Calculated properties

Formula & System & Functional & Remark & Result \\
\hline
SiO₂/Si(001) stack & added P atom (bonded to 1 O at 1.64 Å and 2 Si at 2.29 Å; 1.1 Å into the Si from the interface) at a Si dangling bond (backed by two Si and one O) with P in place of the Si (charge 0; 1.1 Å into the Si from the interface) in a stack & HSE06 ΔSCF & atoms' shifts narrowly missed their lab check; one small model of the interface & P 2p3/2 BE (vs. Si VBM, calibrated to one measured peak) 129.58 eV \\
bare, unpassivated (001) surface of the C54 polymorph of TiSi₂ & P atom (bonded to 2 Si and 2 Ti of the surface) of reacted PCl3 (split into P (on Si and Ti) and 3 × Cl (on Ti)), adsorption density 0.64 nm⁻² & PBEsol ΔSCF on r2SCAN+rVV10 geometries & its lab check passed, but had no case like this; the thin slab distorts; the surface is metastable, as it has a lower form; other products may be lower & P 2p3/2 core-level binding energy relative to EF (calibrated against one experimental peak) 128.61 eV \\
SiO2 on Si0.75Ge0.25(110) strained to Si & added P atom (bonded to 3 O at 1.59 to 1.64 Å; 4.3 Å into the amorphous SiO2 from the interface) at a Si dangling bond (backed by three O) with P in place of the Si (charge 0; 4.3 Å into the amorphous SiO2 from the interface) in a stack & HSE06 ΔSCF & atoms' shifts narrowly missed their lab check; one small model of the interface & phosphorus 2p3/2 core-electron binding energy (ref. Si₀.₇₅Ge₀.₂₅ VBM, single-line experimental calibration) 132.97 eV \\
Ru(0001), with a quarter layer of O in hcp hollows (2×2) & P atom (bonded to 3 Cl, and to Ru of the surface) of intact adsorbed PCl3, coverage 0.99 per nm² & PBEsol ΔSCF on r2SCAN+rVV10 geometries & its lab check passed, but had no case like this; at best metastable, as a reacted form is lower & P 2p3/2 core-level binding energy relative to EF (calibrated against one experimental peak) 132.01 eV \\
bare Co(0001) & P atom (bonded to 3 H, and to 2 Co of the surface) of intact adsorbed PH3, coverage 1.19 per nm² & PBEsol ΔSCF on r2SCAN+rVV10 geometries & its lab check passed, but had no case like this; at best metastable, as a reacted form is lower & P 2p3/2 core-level binding energy relative to EF (calibrated against one experimental peak) 130.28 eV \\